Calculated properties

Calculations on orthorhombic Re2AlB2 (space group Cmmm) with LDA yield a formation energy of -0.23 eV/atom.
Calculations on the (10-10) surface of TaNbC2 (space group P-3m1) (16.2 Å film) with LDA (remark: doubtful) yield a density of states within about 0.2 eV of the Fermi level of 0.451 states/eV per atom.